First-principles data

compound & method & remark & interface separation energy [J/m2] \\
\hline
P-3m1 Ta2C(10-10) on P63mc AlN(10-10) & r²SCAN+rVV10 & this method failed a lab check: work of separation & 4.50 \\
cubic Ba$_{2}$MgWO$_{6}$(111) with a fcc Au(111) overlayer & r²SCAN+rVV10 & this method failed a lab check: work of separation & 0.86 \\